First-principles data

Task: estimate the DFT (PBEsol) result for vacancies created by randomly removing N atoms in TaN (tantalum mononitride) (P-6m2) (c = 5.9/100 per lattice site, or 12% relative to N sites only).
Answer: rms displacement u_rms of atoms from their lattice sites 0.02 angstrom and largest principal strain against the perfect crystal at equal volume (in any cell, uncertain by up to 2 points) 0.2 %

Task: estimate the DFT (PBEsol) result for randomly placed O atoms on N sites in TiN (Fm-3m) (2.9 per 100 lattice sites, or 6% of the N sites).
Answer: rms displacement u_rms of atoms from their lattice sites 0.04 angstrom and largest principal strain against the perfect crystal at equal volume (in any cell, uncertain by up to 2 points) 0.2 %

Task: estimate the DFT (PBEsol) result for randomly placed Re atoms on Al sites in Re2Al (I4/mmm) (6.2 per 100 lattice sites, or 19% of the Al sites).
Answer: rms displacement u_rms of atoms from their lattice sites 0.06 angstrom and largest principal strain against the perfect crystal at equal volume (in any cell, uncertain by up to 2 points) 1.3 %

Task: estimate the DFT (PBEsol) result for randomly distributed substitutional H on N sites in ZrN (zirconium mononitride) (Fm-3m) (c = 5.8/100 per lattice site, or 12% relative to N sites only).
Answer: rms displacement u_rms of atoms from their lattice sites 0.03 angstrom and largest principal strain against the perfect crystal at equal volume (in any cell, uncertain by up to 2 points) 0.2 %

Task: estimate the DFT (PBEsol) result for randomly distributed substitutional Si on Ta sites in TaC (tantalum monocarbide) (Fm-3m) (c = 5.8/100 per lattice site, or 12% relative to Ta sites only).
Answer: rms displacement u_rms of atoms from their lattice sites 0.07 angstrom and largest principal strain against the perfect crystal at equal volume (in any cell, uncertain by up to 2 points) 0.2 %

Task: estimate the DFT (PBEsol) result for vacancies created by randomly removing Si atoms in WSi2 (tungsten disilicide) (I4/mmm) (c = 5.8/100 per lattice site, or 9% relative to Si sites only).
Answer: rms displacement u_rms of atoms from their lattice sites 0.08 angstrom and largest principal strain against the perfect crystal at equal volume (in any cell, uncertain by up to 2 points) 1.8 %

Q: What does DFT (PBEsol) give for vacancies created by randomly removing Al atoms in ScAl (Pm-3m) (c = 6.1/100 per lattice site, or 12% relative to Al sites only)?
A: The rms displacement u_rms of atoms from their lattice sites is 0.13 angstrom and the largest principal strain against the perfect crystal at equal volume (in any cell, uncertain by up to 2 points) is 1.2 %.

Task: estimate the DFT (PBEsol) result for randomly distributed substitutional Ir on Al sites in Al3Ir (P63/mmc) (c = 6.2/100 per lattice site, or 8% relative to Al sites only) (remark: the perfect host distorts too; many defects may have changed form on relaxing).
Answer: rms displacement u_rms of atoms from their lattice sites 0.33 angstrom and largest principal strain against the perfect crystal at equal volume (in any cell, uncertain by up to 2 points) 1.7 %

Q: What does DFT (PBEsol) give for randomly distributed substitutional B on Si sites in NiSi (nickel monosilicide) (Pnma) (c = 12.0/100 per lattice site, or 24% relative to Si sites only) (remark: a cell changed shape, which a film might not allow)?
A: The rms displacement u_rms of atoms from their lattice sites is 0.16 angstrom and the largest principal strain against the perfect crystal at equal volume (in any cell, uncertain by up to 2 points) is 5.9 %.

Q: What does DFT (PBEsol) give for randomly distributed substitutional Si on Co sites in CoSi (cobalt monosilicide) (P213) (c = 6.2/100 per lattice site, or 12% relative to Co sites only) (remark: not fully relaxed)?
A: The rms displacement u_rms of atoms from their lattice sites is 0.19 angstrom and the largest principal strain against the perfect crystal at equal volume (in any cell, uncertain by up to 2 points) is 1.9 %.

Task: estimate the DFT (PBEsol) result for antisite disorder in Al3Zr (I4/mmm) (D023 structure, long-range order parameter 0.49, where 1 is ordered and 0 random) (remark: a cell changed shape, which a film might not allow).
Answer: rms displacement u_rms of atoms from their lattice sites 0.23 angstrom and largest principal strain against the perfect crystal at equal volume (in any cell, uncertain by up to 2 points) 5.2 %

Task: estimate the DFT (PBEsol) result for vacancies created by randomly removing Si atoms in NbSi2 (niobium disilicide) (P6222) (c = 5.8/100 per lattice site, or 9% relative to Si sites only).
Answer: rms displacement u_rms of atoms from their lattice sites 0.06 angstrom and largest principal strain against the perfect crystal at equal volume (in any cell, uncertain by up to 2 points) 0.4 %

Task: estimate the DFT (PBEsol) result for vacancies created by randomly removing Si atoms in Ni2Si (dinickel silicide) (Pnma) (c = 12.0/100 per lattice site, or 36% relative to Si sites only) (remark: the lattice partly rebuilt itself on relaxing; not fully relaxed).
Answer: rms displacement u_rms of atoms from their lattice sites 0.38 angstrom and largest principal strain against the perfect crystal at equal volume (in any cell, uncertain by up to 2 points) 2.9 %

Q: What does DFT (PBEsol) give for randomly placed interstitial O atoms in IrAl (Pm-3m) (11.8 per 100 lattice sites) (remark: a cell changed shape, which a film might not allow; not fully relaxed)?
A: The rms displacement u_rms of atoms from their lattice sites is 0.27 angstrom, the largest principal strain against the perfect crystal at equal volume (in any cell, uncertain by up to 2 points) is 3.7 %, the average number of Al neighbors per interstitial atom is 2 and the average number of Ir neighbors per interstitial atom is 2.

Q: What does DFT (PBEsol) give for randomly placed interstitial O atoms in Ta (Im-3m) (6.0 per 100 lattice sites)?
A: The rms displacement u_rms of atoms from their lattice sites is 0.15 angstrom, the largest principal strain against the perfect crystal at equal volume (in any cell, uncertain by up to 2 points) is 0.7 % and the average number of Ta neighbors per interstitial atom is 6.

Task: estimate the DFT (PBEsol) result for randomly placed Ge atoms on Si sites in TiSi2 (Fddd) (6.2 per 100 lattice sites, or 9% of the Si sites).
Answer: rms displacement u_rms of atoms from their lattice sites 0.03 angstrom and largest principal strain against the perfect crystal at equal volume (in any cell, uncertain by up to 2 points) 0.2 %

Q: What does DFT (PBEsol) give for antisite disorder in ZrSi (Cmcm) (long-range order parameter 0.75, where 1 is ordered and 0 random) (remark: the lattice partly rebuilt itself on relaxing; a cell changed shape, which a film might not allow)?
A: The rms displacement u_rms of atoms from their lattice sites is 0.47 angstrom and the largest principal strain against the perfect crystal at equal volume (in any cell, uncertain by up to 2 points) is 4.2 %.